First-principles data

According to r2SCAN on r2SCAN+rVV10 geometries, a surface Mo atom (bonded to 10 Mo, and to C of the adsorbate; level with the adsorbate-free surface's top heavy atom) beside intact adsorbed HCOOH on adsorbate-free Mo(110) (coverage 0.89 per nm²) has a Bader charge of Mo (ground state) of 0.20 e and a Bader charge of Mo (with the core hole, counting its charge) of -0.26 e.